DFT results

compound	case	functional	remark	result
amorphous Ga-Zn oxide (Ga:Zn = 1:5)	Zn atom (bonded to 3 O at 1.85 to 1.91 Å), defect-free, quenched sample 1	HSE06 on r2SCAN geometries	such values missed their lab check; a learned potential made the glass	nuclear quadrupole coupling constant C_Q of ⁶⁷Zn 56.0 MHz
reduced-density amorphous InGaZnO₄ (ρ = 5.53 g cm⁻³)	Zn atom (bonded to 4 O at 1.91 to 1.98 Å), defect-free, quenched sample 6	r²SCAN	such values missed their lab check; a learned potential made the glass; the sign means little, as η is near 1	nuclear quadrupole coupling constant C_Q of ⁶⁷Zn 12.8 MHz; quadrupolar asymmetry parameter ηQ 0.98
amorphous In-Ga-Zn-O (In:Ga:Zn = 4:1:1)	Zn atom (bonded to 5 O; to 4 O without the defect; 2.46 Å from the defect) at interstitial H (charge -1; as a hydroxyl; nearest metals Zn at 2.5 Å, In at 2.8 Å, In at 2.8 Å, Ga at 3.0 Å and Ga at 3.1 Å)	LAK on r2SCAN geometries	such values missed their lab check; a learned potential made the glass; it may ionize in a larger cell; metals trap two of the electrons, and in HSE06 such forms are almost never as stable as charge +1	nuclear quadrupole coupling constant C_Q of ⁶⁷Zn -30.7 MHz
amorphous In-Ga-Zn-O (In:Ga:Zn = 2:1:1)	Zn atom (bonded to 5 O; 3.49 Å from the defect) at interstitial H (charge -1; as H on metal; nearest metals In at 1.8 Å, Ga at 2.6 Å, Zn at 2.7 Å, Zn at 2.7 Å and In at 2.7 Å)	HSE06 on r2SCAN geometries	such values missed their lab check; a learned potential made the glass; usually not the lowest form at this charge; includes a lasting rearrangement of the glass	nuclear quadrupole coupling constant C_Q of ⁶⁷Zn 21.9 MHz
amorphous In-Ga-Zn-O (In:Ga:Zn = 2:1:3)	Zn atom (bonded to 5 O; 2.74 Å from the defect) at interstitial H (charge -1; as a hydroxyl; nearest metals In at 2.5 Å, Zn at 2.7 Å, In at 2.8 Å, In at 2.8 Å and In at 3.1 Å)	LAK on r2SCAN geometries	such values missed their lab check; a learned potential made the glass; it may ionize in a larger cell; metals trap two of the electrons, and in HSE06 such forms are almost never as stable as charge +1; includes a lasting rearrangement of the glass	nuclear quadrupole coupling constant C_Q of ⁶⁷Zn 15.1 MHz
amorphous In-Zn-O with In:Zn = 1:1	Zn atom (bonded to 5 O; 2.82 Å from the defect) at an O vacancy (charge 0; the missing O was bonded to 3 In and 1 Zn; nearest metals Zn at 1.8 Å, In at 2.0 Å, In at 2.5 Å, In at 2.7 Å and Zn at 2.8 Å)	r²SCAN	such values missed their lab check; a learned potential made the glass; the sign means little, as η is near 1	nuclear quadrupole coupling constant C_Q of ⁶⁷Zn -15.0 MHz; quadrupolar asymmetry parameter ηQ 0.99
amorphous In-Ga-Zn-O (In:Ga:Zn = 1:1:2)	Zn atom (bonded to 4 O at 1.93 to 2.09 Å) (the lower in coupling of 2 such), defect-free, quenched sample 6	r2SCAN with semicore states	such values missed their lab check; a learned potential made the glass	nuclear quadrupole coupling constant C_Q of ⁶⁷Zn 19.0 MHz
amorphous In-Ga-Zn-O (In:Ga:Zn = 5:1:3)	Zn atom (bonded to 4 O; to 5 O without the defect; 2.62 Å from the defect) at an O vacancy holding two H (charge +2; as one H on metal and a hydroxyl; the missing O was bonded to 3 In and 1 Zn; nearest metals In at 2.0 Å, In at 2.5 Å, In at 2.6 Å, Zn at 2.6 Å and In at 3.6 Å)	r²SCAN	such values missed their lab check; a learned potential made the glass	nuclear quadrupole coupling constant C_Q of ⁶⁷Zn 46.0 MHz; quadrupolar asymmetry parameter ηQ 0.51
amorphous In-Zn-O with In:Zn = 1:3	Zn atom (bonded to 3 O; to 4 O without the defect; 2.89 Å from the defect) at an O vacancy holding one H (charge -1; as H on metal; the missing O was bonded to 1 In and 3 Zn; nearest metals Zn at 1.5 Å, Zn at 1.7 Å, Zn at 1.8 Å, Zn at 2.6 Å and Zn at 2.9 Å)	LAK on r2SCAN geometries	such values missed their lab check; a learned potential made the glass; metals trap two of the electrons, and in HSE06 such forms are almost never as stable as charge +1	nuclear quadrupole coupling constant C_Q of ⁶⁷Zn 46.7 MHz
amorphous In-Ga-Zn-O (In:Ga:Zn = 4:2:3)	Zn atom (bonded to 4 O; 3.52 Å from the defect) at an O vacancy holding two H (charge +2; as one H on metal and a hydroxyl; the missing O was bonded to 1 In, 1 Ga and 2 Zn; nearest metals Ga at 1.8 Å, Zn at 2.1 Å, In at 2.5 Å, Zn at 2.9 Å and Zn at 3.5 Å)	LAK on r2SCAN geometries	such values missed their lab check; a learned potential made the glass	nuclear quadrupole coupling constant C_Q of ⁶⁷Zn 4.4 MHz
amorphous In-Zn oxide (In:Zn = 2:1)	Zn atom (bonded to 4 O; 2.59 Å from the defect) at interstitial H (charge +1; as a hydroxyl; nearest metals In at 2.6 Å, Zn at 2.6 Å, In at 2.7 Å, In at 3.1 Å and In at 3.2 Å)	r²SCAN	such values missed their lab check; a learned potential made the glass; includes a lasting rearrangement of the glass	nuclear quadrupole coupling constant C_Q of ⁶⁷Zn -20.3 MHz; quadrupolar asymmetry parameter ηQ 0.82
amorphous In-Ga-Zn-O (In:Ga:Zn = 5:1:6)	Zn atom (bonded to 5 O at 1.94 to 2.33 Å), defect-free, quenched sample 1	r2SCAN with semicore states	such values missed their lab check; a learned potential made the glass	nuclear quadrupole coupling constant C_Q of ⁶⁷Zn -20.3 MHz
amorphous In-Ga-Zn-O (In:Ga:Zn = 2:1:2)	Zn atom (with a share of the trapped electrons; neighbours O at 1.96, 1.99 and 2.08 Å; nearest metal Zn at 2.46 Å; 2.44 Å from the defect) at interstitial H (charge -1; as a hydroxyl; nearest metals Ga at 2.4 Å, Zn at 2.4 Å, Zn at 2.6 Å, Zn at 2.7 Å and Zn at 2.9 Å)	r²SCAN	such values missed their lab check; a learned potential made the glass; metals trap two of the electrons, and in HSE06 such forms are almost never as stable as charge +1; includes a lasting rearrangement of the glass	nuclear quadrupole coupling constant C_Q of ⁶⁷Zn 24.5 MHz; quadrupolar asymmetry parameter ηQ 0.05
amorphous In-Ga-Zn oxide (In:Ga:Zn = 1:1:4)	Zn atom (bonded to 4 O; 3.91 Å from the defect) at an O vacancy (charge +2; the missing O was bonded to 1 In and 3 Zn; nearest metals Zn at 2.0 Å, Zn at 2.3 Å, In at 2.4 Å, Zn at 2.6 Å and Zn at 3.3 Å)	LAK on r2SCAN geometries	such values missed their lab check; a learned potential made the glass; the sign means little, as η is near 1	nuclear quadrupole coupling constant C_Q of ⁶⁷Zn 18.5 MHz
amorphous In-Ga-Zn-O (In:Ga:Zn = 1:3:6)	Zn atom (bonded to 4 O; 3.72 Å from the defect) at interstitial H (charge -1; as a hydroxyl; nearest metals Zn at 2.4 Å, Zn at 2.4 Å, Zn at 2.6 Å, Ga at 2.7 Å and Ga at 2.8 Å)	HSE06 on r2SCAN geometries	such values missed their lab check; a learned potential made the glass; metals trap two of the electrons, and in HSE06 such forms are almost never as stable as charge +1; includes a lasting rearrangement of the glass	nuclear quadrupole coupling constant C_Q of ⁶⁷Zn 33.1 MHz
amorphous In-Ga-Zn-O (In:Ga:Zn = 1:3:2)	Zn atom (bonded to 4 O at 1.91 to 2.06 Å), defect-free, quenched sample 4	r2SCAN with semicore states	such values missed their lab check; a learned potential made the glass	nuclear quadrupole coupling constant C_Q of ⁶⁷Zn 22.5 MHz